Simulation summary

1. CoNiSi2 (space group Pmm2): PBE mean density of states in a window of roughly ±0.2 eV centred on EF 0.370 states/eV per atom, Fermi velocity averaged over the Fermi surface 3.928 10⁵ m/s, spin polarization around the Fermi energy -30.11 %, largest on-site spin moment 0.351 μ_B
2. NiAs-type AlP (space group P63/mmc), at 2 GPa, started as NiAs type: GFN1-xTB (tight binding) volume per atom 17.2 Å3/atom
3. KNaPbN2 (space group P-4m2, tetragonal), uniaxial strain ∥ [110]: -0.75%: CHGNet 0.3.0 (machine-learned potential) volume per atom 20.9 Å3/atom
4. TiVO4 (space group Pc), +3% biaxial strain in the (010) plane: PW91 mean density of states in a window of roughly ±0.4 eV centred on EF 0.320 states/eV per atom, largest on-site spin moment 0.953 μ_B
5. Ti2NiAl5 (space group P2, monoclinic): PET-OMat-S (machine-learned potential) volume per atom 15.4 Å3/atom
6. Zr2Si (space group R-3m, rhombohedral): PBE (remark: without LO-TO splitting) maximum zone-center phonon frequency (no LO-TO splitting) 370 1/cm
7. CrSSe (space group P3m1, trigonal), under biaxial strain of -1.5% in the (0001) plane: rev-vdW-DF2 lattice parameter a 3.331 Å, c lattice constant 5.658 Å, theoretical density 4.980 g/cm^3, average nearest-neighbor distance 2.368 Å, minimum distance from Se to its nearest neighbors 2.498 Å, maximum distance from Se to its first-shell neighbors 2.498 Å
8. PdAg (space group P-6m2), on the lattice of AuAg: LDA DOS at the Fermi level 0.521 states/eV per atom, Fermi velocity averaged over the Fermi surface 6.121 10⁵ m/s